We ran DFT-r2SCAN on the 24 Ga atoms in amorphous InGaZnO4 of low density (5.53 g/cm³) (defect-free, quenched sample 3) (remark: not checked against measurements; a learned potential made the glass) and found that its one-sigma scatter of initial-state 1s BE shifts among Ga atoms is 0.26 eV, its most negative initial-state Ga 1s XPS chemical shift from the mean binding energy is -0.68 eV and its ΔBE_max(Ga 1s) (initial-state approximation, referenced to the site average) is 0.46 eV.

We ran DFT-r2SCAN on the 18 Ga atoms in amorphous oxide with a metal composition of In:Ga:Zn = 2:1:1 (quenched, defect-free, sample ID 1) (remark: not checked against measurements; a learned potential made the glass) and found that its one-sigma scatter of initial-state 1s BE shifts among Ga atoms is 0.21 eV, its most negative initial-state Ga 1s XPS chemical shift from the mean binding energy is -0.43 eV and its ΔBE_max(Ga 1s) (initial-state approximation, referenced to the site average) is 0.34 eV.

We ran DFT-r2SCAN on the 16 Ga atoms in amorphous oxide with a metal composition of In:Ga:Zn = 4:2:3 (quenched, defect-free, sample ID 1) (remark: not checked against measurements; a learned potential made the glass) and found that its one-sigma scatter of initial-state 1s BE shifts among Ga atoms is 0.18 eV, its most negative initial-state Ga 1s XPS chemical shift from the mean binding energy is -0.34 eV and its ΔBE_max(Ga 1s) (initial-state approximation, referenced to the site average) is 0.27 eV.